| compound | theory | remark | result |
|---|---|---|---|
| cadmium cyanamide (01-12) deposited on lanthanum fluorosulfide (001) | r²SCAN+rVV10 with HSE06 band edges | - | valence band offset (CdCN2 relative to LaSF) 0.73 eV; conduction band offset (CdCN2 relative to LaSF) 1.97 eV |
| magnesium heptaboride (010) covered by cubic tantalum nitride (100) | r²SCAN+rVV10 with HSE06 band edges | this method failed a lab check: a barrier's change between two metals on one substrate | electron barrier height 1.35 eV; hole barrier height 0.81 eV |